r2SCAN50 run on cubic spinel trigermanium tetranitride, (110) in-plane biaxial strain of -2.4% finished: theoretical bandgap = 6.14 eV
PET-MAD-S 1.6 (machine-learned potential) run on Na5H4F (R-3m) finished: volume = 13.2 Å3/atom
PET-OMAD-S (machine-learned potential) run on Sr2IrPt3Al4 (P-4m2) finished: wavenumber of the lowest-lying optical phonon at the Brillouin zone centre (negative if imaginary) = 54.19 cm-1
optPBE-vdW run on NbHf2Te3SSe2 (Cm) finished: volume = 27.6 Å3/atom
hybrid DFT (HSE06) run on GaAl2N3 (Amm2) finished: CBM effective mass = 0.28 m0
CHGNet 0.3.0 (machine-learned potential) run on ScCr2AlO6 (R3) finished: volume = 10.3 Å3/atom
B1WC run on ReTe2Cl12 (P-1), uniaxial strain ∥ [001]: +2.4% finished: highest spin moment of any atom = 2.406 μ_B
HSE06+D3(BJ) run on TaW3Se8 (P-6m2), uniaxial strain ∥ [11-20]: +2% finished: mean density of states in a window of roughly ±0.4 eV centred on E_F = 0.150 states/eV per atom
DFT-PBEsol run on ordered Mg0.25Hg0.75S (R3m) finished: E_f = -0.48 eV/atom
evGW@r2SCAN run on SrInAlS4 (P4/nbm), on the lattice of SrGaAlS4 finished: theoretical lowest direct band-gap energy E_dir = 5.068 eV
DFT (r2SCAN) run on Rh6Pt (C2/m) finished: shortest Rh–neighbor distance in the first coordination shell = 2.663 Å, maximum distance from Rh to its first-shell neighbors = 2.734 Å
PET-OMat-S (machine-learned potential) run on TaNb3Ru2Si4 (Cm) finished: volume = 15.3 Å3/atom